First-principles data

1. HfN4VZr2 (Pmm2): DFT (PBEsol) net spin moment 0.13 μ_B/atom